formula, system, method, remark, common logarithm of the barrier-crossing rate coefficient in s⁻¹ at 100 °C, common logarithm of the barrier-crossing rate coefficient in s⁻¹ at 200 °C, common logarithm of the barrier-crossing rate coefficient in s⁻¹ at 300 °C, common logarithm of the barrier-crossing rate coefficient in s⁻¹ at 400 °C
amorphous SiO₂ with a surface OH density of 4.1 nm⁻², "reaction O-H* + O-Al(OH)2* → (O)2Al(OH)* + H2O (condensation; following O-H* + AlMe3 → O-AlMe2* + CH4 and then O-AlMe2* + H2O → O-AlMe(OH)* + CH4 and then O-AlMe(OH)* + H2O → O-Al(OH)2* + CH4; the grafted Al is bonded to one O and one OH of the surface), 1.45 nm² cell", transition-state theory on HSE06-D3(BJ)//r2SCAN+rVV10 with a ωB97M-V cluster correction, not checked against measurements; one patch of a glass that a learned potential made; the products lie above the transition state, 4.1, 5.8, 7.0, 7.8